Calculated properties

According to r2SCAN+rVV10 with HSE06 band edges, P-6m2 WC(11-20) on Pnma Ca2GeO4(010) (remark: this method failed a lab check: a barrier's change between two metals on one substrate) has a Schottky barrier Φn of 0.97 eV and a Schottky barrier Φp of 4.48 eV.
At the r2SCAN with HSE06 band edges level, β-Ga2O3(010) covered by MoB (remark: this method failed its lab check) shows a Schottky barrier Φn of 0.46 eV and a Schottky barrier Φp of 3.73 eV.
At the r2SCAN+rVV10 with HSE06 band edges level, Zn3P2(100) on hexagonal Si3N4(10-10) shows a valence band offset ΔEv (positive if lower in Si3N4) of 1.43 eV and a conduction band offset ΔEc (positive if lower in Si3N4) of -3.19 eV.
According to r2SCAN+rVV10, the WB(112)/YMg(100) interface has an interfacial work of separation of 3.16 J/m2, a smallest cross-interface atomic separation of 2.44 Å and a work function difference (WB minus YMg) of 1.83 eV.